Calculated properties

Calculations on tin substituting for silicon in SrAg2Si2 in No. 139 (1 out of 10) with DFT (r2SCAN) yield a near-Fermi-level density of states (DOS, window half-width ≈ 0.4 eV) of 0.303 states/eV per atom.
Calculations on an ordered Mg0.75Cd0.25(1 1 1) slab in No. 221 (t_film = 10.2 Å) with DFT-PBEsol yield a near-Fermi-level density of states (DOS, window half-width ≈ 0.2 eV) of 0.480 states/eV per atom.